Simulation summary

Task: estimate the DFT (PBEsol) result for Be3Zn2SeTe4 (R3m) (-1.5% uniaxial strain along [11-20]).
Answer: theoretical band gap E<sub>g</sub> 1.11 eV

Q: What does HISS give for BeCd<sub>3</sub>S<sub>3</sub>Te (P3m1, No. 156)?
A: The theoretical band gap E<sub>g</sub> is 1.01 eV.

Q: What does GW (G0W0@LDA) give for GeSi<sub>2</sub> (P-3m1, No. 164)?
A: The theoretical band gap E<sub>g</sub> is 0.87 eV.

Task: estimate the DFT-LDA result for Be<sub>3</sub>HgS<sub>2</sub>Te<sub>2</sub> (Cm, No. 8).
Answer: theoretical band gap E<sub>g</sub> 0.00 eV